DFT results

| Formula | Space group | Theory | Result |
|---|---|---|---|
| tetragonal titanium niobium arsenide Ti2NbAs2 | P4/mbm, No. 127 | DFT-r2SCAN | Ti 3d electron count per atom (filled states) 3.0; centre of gravity of the occupied Ti 3d states with respect to the Fermi energy -2.23 eV; Nb 4d electron count per atom (filled states) 4.5; centre of gravity of the occupied Nb 4d states with respect to the Fermi energy -2.29 eV; As 4s electron count per atom (filled states) 1.5; centre of gravity of the occupied As 4s states with respect to the Fermi energy -12.35 eV |
| orthorhombic intermetallic LaRuSn | Pnma, No. 62 | DFT-r2SCAN | Sn 5s electron count per atom (filled states) 1.3; centre of gravity of the occupied Sn 5s states with respect to the Fermi energy -7.70 eV; Sn 5p electron count per atom (filled states) 2.6; centre of gravity of the occupied Sn 5p states with respect to the Fermi energy -2.71 eV |
| rhombohedral lanthanum platinum oxide La6PtO12 | R-3, No. 148 | DFT-r2SCAN | La 5d electron count per atom (filled states) 1.1; DOS-weighted average of E − E_VBM over occupied La 5d states -2.12 eV; La 4f electron count per atom (filled states) 0.2; DOS-weighted average of E − E_VBM over occupied La 4f states -1.22 eV; Pt 5d electron count per atom (filled states) 7.1; DOS-weighted average of E − E_VBM over occupied Pt 5d states -4.85 eV |
| tetragonal intermetallic SrLa2Mg3 | P4/mmm, No. 123 | DFT-r2SCAN | La 5d electron count per atom (filled states) 2.8; centre of gravity of the occupied La 5d states with respect to the Fermi energy -1.12 eV; La 4f electron count per atom (filled states) 0.1; centre of gravity of the occupied La 4f states with respect to the Fermi energy -0.61 eV |
| CaIr3Si2 | Imma | DFT-r2SCAN | Ir 5d electron count per atom (filled states) 8.2; centre of gravity of the occupied Ir 5d states with respect to the Fermi energy -3.02 eV; Si 3p electron count per atom (filled states) 2.9; centre of gravity of the occupied Si 3p states with respect to the Fermi energy -4.65 eV |
| tetragonal intermetallic MgPt6Bi | P4/mmm, No. 123 | DFT-r2SCAN | Pt 5d electron count per atom (filled states) 9.1; centre of gravity of the occupied Pt 5d states with respect to the Fermi energy -3.27 eV; Bi 6s electron count per atom (filled states) 1.8; centre of gravity of the occupied Bi 6s states with respect to the Fermi energy -11.33 eV; Bi 6p electron count per atom (filled states) 2.9; centre of gravity of the occupied Bi 6p states with respect to the Fermi energy -5.52 eV |
| monoclinic Y6SnGe2Te3 | C2/m, No. 12 | r²SCAN+rVV10 | Y 4d electron count per atom (filled states) 2.0; centre of gravity of the occupied Y 4d states with respect to the Fermi energy -2.39 eV; Sn 5s electron count per atom (filled states) 1.4; centre of gravity of the occupied Sn 5s states with respect to the Fermi energy -7.00 eV; Sn 5p electron count per atom (filled states) 3.2; centre of gravity of the occupied Sn 5p states with respect to the Fermi energy -1.31 eV |
| orthorhombic lithium copper rhodium fluoride Li2CuRhF8 | Cmmm, No. 65 | r²SCAN+U | Cu 3d electron count per atom (filled states) 9.1; DOS-weighted average of E − E_VBM over occupied Cu 3d states -2.94 eV; Rh 4d electron count per atom (filled states) 6.6; DOS-weighted average of E − E_VBM over occupied Rh 4d states -3.39 eV; F 2p electron count per atom (filled states) 5.6; DOS-weighted average of E − E_VBM over occupied F 2p states -3.54 eV |
| tetragonal cesium americium oxide Cs4AmO5 | I4, No. 79 | DFT-r2SCAN | Cs 5p electron count per atom (filled states) 5.9; DOS-weighted average of E − E_VBM over occupied Cs 5p states -8.23 eV; Am 6d electron count per atom (filled states) 1.7; DOS-weighted average of E − E_VBM over occupied Am 6d states -3.08 eV; Am 5f electron count per atom (filled states) 5.8; DOS-weighted average of E − E_VBM over occupied Am 5f states -1.90 eV |
| triclinic C3H6N14O2 | P-1, No. 2 | r²SCAN+rVV10 | C 2p electron count per atom (filled states) 2.0; DOS-weighted average of E − E_VBM over occupied C 2p states -5.89 eV; H 1s electron count per atom (filled states) 0.5; DOS-weighted average of E − E_VBM over occupied H 1s states -7.89 eV; O 2p electron count per atom (filled states) 4.5; DOS-weighted average of E − E_VBM over occupied O 2p states -3.76 eV |
| tetragonal intermetallic Ba2SrIn2 | P4/mbm, No. 127 | DFT-r2SCAN | Ba 5p electron count per atom (filled states) 6.0; centre of gravity of the occupied Ba 5p states with respect to the Fermi energy -14.18 eV; In 5s electron count per atom (filled states) 1.6; centre of gravity of the occupied In 5s states with respect to the Fermi energy -5.01 eV; In 5p electron count per atom (filled states) 2.9; centre of gravity of the occupied In 5p states with respect to the Fermi energy -1.01 eV |
| monoclinic strontium titanium oxide Sr3Ti5O12 | C2/c, No. 15 | r²SCAN+U | Ti 3d electron count per atom (filled states) 2.0; DOS-weighted average of E − E_VBM over occupied Ti 3d states -4.57 eV; O 2p electron count per atom (filled states) 5.0; DOS-weighted average of E − E_VBM over occupied O 2p states -4.54 eV |
| monoclinic Cs4AsH | C2/c, No. 15 | r²SCAN+rVV10 | H 1s electron count per atom (filled states) 1.6; DOS-weighted average of E − E_VBM over occupied H 1s states -2.29 eV |
| orthorhombic intermetallic La5Ni2In4 | Pbam, No. 55 | DFT-r2SCAN | La 5d electron count per atom (filled states) 2.2; centre of gravity of the occupied La 5d states with respect to the Fermi energy -1.89 eV; La 4f electron count per atom (filled states) 0.2; centre of gravity of the occupied La 4f states with respect to the Fermi energy -1.22 eV; Ni 3d electron count per atom (filled states) 8.9; centre of gravity of the occupied Ni 3d states with respect to the Fermi energy -1.87 eV |
| orthorhombic barium nickel antimonide BaNiSb2 | Cmcm, No. 63 | r²SCAN+rVV10 | Ba 5p electron count per atom (filled states) 6.0; centre of gravity of the occupied Ba 5p states with respect to the Fermi energy -13.66 eV; Ni 3d electron count per atom (filled states) 9.0; centre of gravity of the occupied Ni 3d states with respect to the Fermi energy -1.84 eV; Sb 5s electron count per atom (filled states) 1.8; centre of gravity of the occupied Sb 5s states with respect to the Fermi energy -9.51 eV |
| tetragonal intermetallic NiRu4Ga5 | P4/mmm, No. 123 | DFT-r2SCAN | Ga 4p electron count per atom (filled states) 2.1; centre of gravity of the occupied Ga 4p states with respect to the Fermi energy -4.17 eV |
| monoclinic AgSbSe2F6 | C2/c, No. 15 | DFT-r2SCAN | Se 4p electron count per atom (filled states) 3.9; DOS-weighted average of E − E_VBM over occupied Se 4p states -2.79 eV; F 2p electron count per atom (filled states) 5.6; DOS-weighted average of E − E_VBM over occupied F 2p states -5.06 eV |
| orthorhombic intermetallic ScRh2Ir | Cmmm, No. 65 | DFT-r2SCAN | Sc 3d electron count per atom (filled states) 1.9; centre of gravity of the occupied Sc 3d states with respect to the Fermi energy -2.89 eV; Rh 4d electron count per atom (filled states) 8.3; centre of gravity of the occupied Rh 4d states with respect to the Fermi energy -2.84 eV; Ir 5d electron count per atom (filled states) 7.9; centre of gravity of the occupied Ir 5d states with respect to the Fermi energy -3.14 eV |
| orthorhombic lithium gadolinium silicide LiGdSi2 | Pnma, No. 62 | DFT-r2SCAN | Gd 5d electron count per atom (filled states) 2.3; centre of gravity of the occupied Gd 5d states with respect to the Fermi energy -2.71 eV; Gd 4f electron count per atom (filled states) 7.0; centre of gravity of the occupied Gd 4f states with respect to the Fermi energy -5.56 eV; Si 3p electron count per atom (filled states) 3.1; centre of gravity of the occupied Si 3p states with respect to the Fermi energy -3.30 eV |
| Ni4B2S6O25 | P-3 | r²SCAN+U | O 2p electron count per atom (filled states) 4.9; DOS-weighted average of E − E_VBM over occupied O 2p states -3.39 eV |
| Ag5GaAl2 | Immm | DFT-r2SCAN | Al 3p electron count per atom (filled states) 2.4; centre of gravity of the occupied Al 3p states with respect to the Fermi energy -4.03 eV |
| tetragonal sodium actinium chromium oxide NaAcCr2O8 | I-4m2, No. 119 | DFT-r2SCAN | Cr 3d electron count per atom (filled states) 3.9; DOS-weighted average of E − E_VBM over occupied Cr 3d states -3.44 eV; Ac 6d electron count per atom (filled states) 1.0; DOS-weighted average of E − E_VBM over occupied Ac 6d states -2.57 eV; Ac 5f electron count per atom (filled states) 0.4; DOS-weighted average of E − E_VBM over occupied Ac 5f states -1.83 eV |
| orthorhombic intermetallic Fe2NiCu | Pmmm, No. 47 | DFT-r2SCAN | Fe 3d electron count per atom (filled states) 6.7; centre of gravity of the occupied Fe 3d states with respect to the Fermi energy -2.93 eV; Ni 3d electron count per atom (filled states) 8.8; centre of gravity of the occupied Ni 3d states with respect to the Fermi energy -2.39 eV; Cu 3d electron count per atom (filled states) 9.7; centre of gravity of the occupied Cu 3d states with respect to the Fermi energy -3.44 eV |
| genthelvite (Zn4Be3Si3O12S) | - | DFT-r2SCAN | S 3p electron count per atom (filled states) 5.2; DOS-weighted average of E − E_VBM over occupied S 3p states -1.38 eV |
| rhombohedral potassium zinc tin fluoride K2ZnSnF6 | R-3, No. 148 | DFT-r2SCAN | Sn 5p electron count per atom (filled states) 0.7; DOS-weighted average of E − E_VBM over occupied Sn 5p states -5.09 eV; F 2p electron count per atom (filled states) 5.7; DOS-weighted average of E − E_VBM over occupied F 2p states -4.27 eV |
| trigonal Yb2O2S | P-3m1, No. 164 | DFT-r2SCAN | Yb 5d electron count per atom (filled states) 1.5; DOS-weighted average of E − E_VBM over occupied Yb 5d states -3.62 eV; Yb 4f electron count per atom (filled states) 13.1; DOS-weighted average of E − E_VBM over occupied Yb 4f states -2.04 eV; O 2p electron count per atom (filled states) 4.9; DOS-weighted average of E − E_VBM over occupied O 2p states -3.00 eV |
| ZrPt2In7 | I4/mmm | DFT-r2SCAN | Zr 4d electron count per atom (filled states) 3.3; centre of gravity of the occupied Zr 4d states with respect to the Fermi energy -2.26 eV; Pt 5d electron count per atom (filled states) 9.0; centre of gravity of the occupied Pt 5d states with respect to the Fermi energy -3.81 eV; In 5s electron count per atom (filled states) 1.1; centre of gravity of the occupied In 5s states with respect to the Fermi energy -6.23 eV |
| KCmGeS4 | P21 | r²SCAN+rVV10 | K 3p electron count per atom (filled states) 6.0; DOS-weighted average of E − E_VBM over occupied K 3p states -12.83 eV; Cm 6d electron count per atom (filled states) 1.8; Cm 5f electron count per atom (filled states) 7.1; centroid of the occupied Cm 5f PDOS (VBM set to zero) -2.19 eV; Ge 4s electron count per atom (filled states) 1.1 |
| BaLaAu2 | P4/mmm | DFT-r2SCAN | Ba 5p electron count per atom (filled states) 6.0; centre of gravity of the occupied Ba 5p states with respect to the Fermi energy -14.37 eV; La 5d electron count per atom (filled states) 2.4; centre of gravity of the occupied La 5d states with respect to the Fermi energy -2.52 eV; La 4f electron count per atom (filled states) 0.2; centre of gravity of the occupied La 4f states with respect to the Fermi energy -2.45 eV |
| SrNiPuO6 | C2/c | r²SCAN+U | Ni 3d electron count per atom (filled states) 8.0; DOS-weighted average of E − E_VBM over occupied Ni 3d states -3.34 eV; Pu 6d electron count per atom (filled states) 1.6; DOS-weighted average of E − E_VBM over occupied Pu 6d states -3.77 eV; Pu 5f electron count per atom (filled states) 4.7; DOS-weighted average of E − E_VBM over occupied Pu 5f states -2.04 eV |
| diamond-cubic Ge | Fd-3m, No. 227 | DFT-r2SCAN | Ge 4s electron count per atom (filled states) 1.3; DOS-weighted average of E − E_VBM over occupied Ge 4s states -9.35 eV; Ge 4p electron count per atom (filled states) 2.7; DOS-weighted average of E − E_VBM over occupied Ge 4p states -3.82 eV |
| tetragonal zirconium nickel silicide ZrNi2Si2 | P4/nmm, No. 129 | DFT-r2SCAN | Zr 4d electron count per atom (filled states) 3.2; centre of gravity of the occupied Zr 4d states with respect to the Fermi energy -2.71 eV; Ni 3d electron count per atom (filled states) 8.9; centre of gravity of the occupied Ni 3d states with respect to the Fermi energy -2.82 eV; Si 3p electron count per atom (filled states) 3.0; centre of gravity of the occupied Si 3p states with respect to the Fermi energy -4.31 eV |